La2O2(SO4) [C2/c] by DFT-r2SCAN → highest polar LO phonon frequency 1206 cm^-1
SnGe2F8 [C2/m] by r2SCAN and r2SCAN+rVV10 → highest polar LO phonon frequency 622 cm^-1
GaS [P-6m2] by r2SCAN+rVV10 and r2SCAN → hole Fröhlich coupling constant 0.751, polaron binding energy for holes 33 meV, polaron-renormalised hole mass 0.63 m_e, average LO phonon energy 43 meV
FeB-type YNi by DFT-r2SCAN → a-axis resistivity at 300 K 29 μΩ cm, electrical resistivity along the b axis at 300 K 28 μΩ cm, electrical resistivity along the c axis at 300 K 59 μΩ cm